Computed values

rock-salt CdTe in Fm-3m, (221) surface by r2SCAN+rVV10 (remark: perhaps lowered by a distortion) → surface energy σ 0.5 J/m2
Mg2Mn2Nb2O9 in P-3c1 by r2SCAN → net magnetic moment μ 0.0 μB per atom
Mg5Zn6(01-11) surface in P3m1, No. 156 by r2SCAN → surface energy σ 0.9 J/m2
Rb2Tl2V2O7 in P-3m1 by r2SCAN+U → shear elastic modulus 19 GPa, Young's modulus (Y) 47 GPa
BaIr2O6(11-20) surface in R3, No. 146 by RPBE → E_ads(O) from RPBE 1.22 eV, E_ads(Cl) from RPBE -0.31 eV, RPBE adsorption energy of O relative to that of Cl 1.52 eV
Ca7GeTa12O38 in R3, (02-21) surface by r2SCAN → surface energy σ 0.9 J/m2
MgIn2GeN4(230) surface in Pmn2_1, No. 31 by r2SCAN+rVV10 → surface energy σ 1.8 J/m2
PtC4O2N2H10Cl2 in P-1, No. 2 by r2SCAN+rVV10 → D_calc 2.94 g/cm³, energy relative to the most stable decomposition products 352 meV/atom, E_coh 4.03 eV per atom
Y6PdTe2 in Pnma, No. 62 by r2SCAN+rVV10 → shear elastic modulus 32 GPa, Young's modulus (Y) 82 GPa
Ca5Sb2Te2 in Cmce, No. 64 by r2SCAN → D_calc 4.09 g/cm³, energy relative to the most stable decomposition products 29 meV/atom, E_coh 3.74 eV per atom
Mg3HgTe4 in P-43m by the study of doping limits (r2SCAN+rVV10, against HSE06's band edges) → n-type doping limit below the CBM 0.03 eV, lowest Fermi level attainable by p-type doping, referenced to the VBM 0.36 eV, higher of the two doping limits, each measured into the gap from its band edge 0.36 eV
Ag2CdGeTe3Se in Cm, No. 8 by a fit to the RPA's screening (on r2SCAN's bands) → range-separation parameter of the model dielectric function 1.16 Å⁻¹
Cu16Cd8Sn7SiTe32 in I-42m, No. 121 by r2SCAN+rVV10, harmonic → lowest zone-center optical phonon frequency from r2SCAN (imaginary modes shown as negative) 33 cm^-1, r2SCAN wavenumber of the highest optical mode at Γ excluding the non-analytical term 338 cm^-1, largest-magnitude imaginary frequency in the r2SCAN phonon spectrum (shown as negative, 0 if none) 0 cm^-1, maximum phonon frequency (r2SCAN) 338 cm^-1, average phonon frequency (r2SCAN) 118 cm^-1, ratio of the frequencies just above and just below the lowest phonon gap in r2SCAN (1 for a gapless spectrum) 1.61
wurtzite-stannite Ag2HgSnSe4 by the study of doping limits (r2SCAN+rVV10, against HSE06's band edges) → n-type doping limit below the CBM -0.22 eV, lowest Fermi level attainable by p-type doping, referenced to the VBM 0.17 eV, min(n-type doping limit below CBM, p-type doping limit above VBM) -0.22 eV
Rh3SnBi2 in Cmcm by r2SCAN → formation enthalpy -0.3 eV per atom
HfMnSi(101) surface in Pnma, No. 62 by r2SCAN (remark: on (101), nearest to Hf) → energy barrier for H2 dissociation from the molecularly adsorbed state (r²SCAN) 0.04 eV, H2 dissociation TS energy (r2SCAN) -0.32 eV